Calculated properties

formula	symmetry	functional	result
La2CuN	Cmcm, No. 63	r2SCAN	reflectance (450 nm) 35 %; reflectance (550 nm) 39 %; reflectance (633 nm) 51 %; reflectance (650 nm) 52 %
Y2Sc3Ni2	C2/m, No. 12	r2SCAN	electrons per atom (filled shells, Y 4d) 2.2; band centre from the Fermi level (filled shells, Y 4d) -1.37 eV; electrons per atom (filled shells, Sc 3d) 1.8; band centre from the Fermi level (filled shells, Sc 3d) -1.40 eV; electrons per atom (filled shells, Ni 3d) 8.9; band centre from the Fermi level (filled shells, Ni 3d) -2.16 eV
LuCu2	Imma, No. 74	r2SCAN	reflectance (450 nm) 48 %; reflectance (550 nm) 69 %; reflectance (633 nm) 75 %; reflectance (650 nm) 75 %
Sr2Mg5Zn4	C2/m	r2SCAN	interband ε2 (3 eV) 7.1; interband ε2 (5 eV) 2.4